{"formula": "Mo3Si", "sg": "Pm-3n", "case": "Cr3Si prototype, fully relaxed shear in the (001)[010] slip system", "xc": "DFT (r2SCAN)", "true shear stress (at 21% shear strain) [GPa]": 20.6, "true shear stress (at 24.5% shear strain) [GPa]": 21.9, "true shear stress (at 28% shear strain) [GPa]": 23.0}
{"formula": "a free-standing (100) film of 8 cation layers cut from tetragonal (P42/nmc) Hf0.5Zr0.5O2", "case": "indexed on a 3.6 × 3.6 × 5.2 Å cell, Hf and Zr in alternate planes, with 5 H2O taken up on each face per 37 Å² cell", "xc": "one-shot HSE06 on r²SCAN+rVV10 orbitals and geometries", "remark": "not checked against measurements; it may have no barrier to the lower form; only metastable", "energy relative to the bulk monoclinic (P21/c) phase and free H2O at 0 K [meV per cation]": -43.6}